Calculated properties

[GGA-PBEsol] hydroxylated α-cristobalite SiO2(101) (single silanols, 4.9 OH/nm²), band of the bend of OH bonded to Si (mixed with the Si-O stretch of OH bonded to Si; the lower in wavenumber of 2 such; 3 modes per cell) at the reacting site before the step O-MoOCl3* + H → O-MoOCl2* + HCl (earlier: MoOCl4 binds at O-H and loses Cl as HCl), 1.6 nm² cell (remark: not checked against measurements): out-of-plane IR intensity per cell = 100 km/mol
[r2SCAN+rVV10] (0001)-oriented β-Si3N4 with 6.0 NH2 and 6.0 NH surface species per nm², band of the scissor of CH2 bonded to C and Ru (mixed with the antisymmetric deformation of CH3 bonded to C; 2 modes per cell) at the reacting site after the step Ru(dmbd)(CO)3 → Ru(dmbd)(CO)2* + CO (dmbd = 2,3-dimethylbutadiene), 1.5 nm² cell (remark: not checked against measurements; the product may have lower forms): out-of-plane IR intensity per cell = 1.4 km/mol
[r2SCAN+rVV10] fully H-covered Si(110) surface (one terminal H per first-layer Si), band of the Si-H stretch of SiH bonded to three Si (the lower in wavenumber of 2 such; one mode per cell) at the reacting site after the step Si-H* + SiMe3(NMe2) → Si-SiMe3* + HNMe2, 1.3 nm² cell (remark: not checked against measurements; the product may have lower forms): out-of-plane IR intensity per cell = 5.7 km/mol
[r2SCAN+rVV10] bare monoclinic HfO2(-111), band of the umbrella of CH3 bonded to Si (2 modes per cell) at the reacting site after the step SiMe2(NMe2)2 → SiMe2(NMe2)* + NMe2*, 1.3 nm² cell (remark: not checked against measurements; the product may have lower forms): out-of-plane IR intensity per cell = 9.8 km/mol